Simulation summary

zincblende GaAs [F-43m, No. 216], substitutional Mg impurity at the Ga site next to an As-site vacancy, q = -2 by DFT-r2SCAN (remark: such values missed their lab check, which had only other elements; one k-point can split like atoms by about 0.3 eV) → initial-state Ga 2p core-level shift ΔEB with respect to the perfect crystal for the atom at 2.3 Å from the defect centre -0.91 eV, initial-state Ga 2p core-level shift ΔEB with respect to the perfect crystal for the atom at 2.6 Å from the defect centre 0.09 eV, initial-state Ga 2p core-level shift ΔEB with respect to the perfect crystal for the atom at 2.7 Å from the defect centre -0.15 eV, initial-state ΔEB(Ga 2p), defective minus perfect crystal, for a single atom 4.2 Å from the defect centre (lower signed value of 2 site types there) -0.62 eV, initial-state Ga 2p core-level binding energy shift relative to the pristine crystal for an atom 4.2 Å from the defect center (higher value of 2 inequivalent site types at that distance) -0.54 eV, initial-state Ga 2p core-level shift ΔEB with respect to the perfect crystal for the atom at 4.3 Å from the defect centre -0.61 eV
wurtzite GaN, substitutional Sc impurity at the Ga site next to a substitutional Sc impurity at the Ga site, q = 0 by DFT-r2SCAN (remark: such values missed their lab check, which had only other elements) → initial-state Ga 2p core-level shift ΔEB with respect to the perfect crystal for the atom at 2.8 Å from the defect centre -0.03 eV, initial-state Ga 2p core-level shift ΔEB with respect to the perfect crystal for the atom at 4.0 Å from the defect centre 0.07 eV, Ga 2p binding-energy shift from the defect-free crystal in the initial-state approximation (average of 2 atoms 4.2 Å from the defect center) 0.00 eV, Ga 2p binding-energy shift from the defect-free crystal in the initial-state approximation (average of 2 atoms 4.6 Å from the defect center) 0.01 eV
β-Ga2O3 [C2/m], Be on Ga's site next to In on Ga's site, charge -1, on the Ga site with 4 O at 1.84 to 1.87 Å and the Ga site with 6 O at 1.94 to 2.07 Å by DFT-r2SCAN (remark: such values missed their lab check, which had only other elements) → Ga 2p binding-energy shift from the defect-free crystal in the initial-state approximation (average of 2 atoms 2.7 Å from the defect center) -0.41 eV, initial-state Ga 2p core-level shift ΔEB with respect to the perfect crystal for the atom at 3.9 Å from the defect centre -0.42 eV, initial-state Ga 2p core-level shift ΔEB with respect to the perfect crystal for the atom at 4.1 Å from the defect centre -0.23 eV, initial-state Ga 2p core-level shift ΔEB with respect to the perfect crystal for the atom at 4.2 Å from the defect centre -0.29 eV